| Formula | Symmetry | Theory | Remark | ΔH_mix relative to Na2TiF6 (P-31m) and Cu2TiF6 (P-31m) [meV atom⁻¹] |
|---|---|---|---|---|
| NaCuTiF6 | P312, No. 149 | MS1 | doubtful: the cell and its end members may not have kept one structure | 3.237 |